ZnCd<sub>2</sub>MgS<sub>4</sub> in P3m1 by DFT (PBE) → electron effective mass m* 0.17 m0
Ba2Sr2Hf3ZrO12 in P4mm by DFT (PBEsol) → electron effective mass m* 0.47 m0
Na2TaNbO6 in R3 by DFT-LDA → electron effective mass m* 2.73 m0
NbBi<sub>2</sub>Li<sub>4</sub>SbO<sub>12</sub> in Imm2 by DFT (PBE) → electron effective mass m* 0.66 m0
BiNaSSe in R3m by DFT (PBEsol) → electron effective mass m* 0.19 m0
TlInS<sub>2</sub> (thallium indium sulfide) in I222 by DFT-LDA (remark: doubtful) → electron effective mass m* 0.49 m0
CdZn<sub>3</sub>Ba<sub>4</sub>O<sub>4</sub>Se<sub>4</sub> in Pm by PW91 → electron effective mass m* 0.32 m0
Ga<sub>2</sub>LiNaTe<sub>4</sub> in I-4 by DFT (PBE) → electron effective mass m* 0.23 m0
SnHfSiGeO<sub>8</sub> in I-4 by DFT (PBE) → electron effective mass m* 0.36 m0
3R-moly disulfide in R3m, 2D sheet, 2 layers by r2SCAN+rVV10 (remark: doubtful) → electron effective mass m* 0.47 m0
NbV<sub>2</sub>TaO<sub>10</sub> in Amm2 by WC (remark: doubtful) → electron effective mass m* 1.03 m0
In4Te2SeS in Pm by revPBE+D3(BJ) → electron effective mass m* 0.12 m0
TiGe<sub>2</sub>SiO<sub>8</sub> in Pmmn by DFT (PBEsol) → electron effective mass m* 0.94 m0
In4AlGa3P8 in P3m1 by RPBE → electron effective mass m* 0.13 m0
TaPO<sub>5</sub> in P4/nmm by DFT (PBE) → electron effective mass m* 1.48 m0
β-divanadium pentoxide, 2D sheet, 2 layers by PBE+D3(BJ) → electron effective mass m* 0.71 m0
SnGeSi<sub>8</sub>C<sub>10</sub> in Pm by DFT (PBEsol) → electron effective mass m* 0.33 m0
Al<sub>2</sub>InScO<sub>6</sub> in Imm2 by DFT (PBE) → electron effective mass m* 0.45 m0
ZrHf<sub>2</sub>SSe<sub>5</sub> in Cm by r2SCAN+D3(BJ) (remark: doubtful) → electron effective mass m* 0.54 m0
InScY<sub>2</sub>N<sub>4</sub> in R-3m by DFT (PBEsol) → electron effective mass m* 0.39 m0
BiZnBa<sub>2</sub>Sb in Ima2 by LDA (VWN) (remark: doubtful: the gap is so narrow that the bands may be inverted) → electron effective mass m* 0.61 m0
LiCuClBr in P3m1 by WC → electron effective mass m* 0.29 m0
NbAgLi<sub>2</sub>S<sub>4</sub> in P-42m by WC → electron effective mass m* 1.12 m0
Au<sub>2</sub>K<sub>6</sub>Si<sub>5</sub>Ge<sub>3</sub> in Pm by DFT (PBEsol) → electron effective mass m* 0.67 m0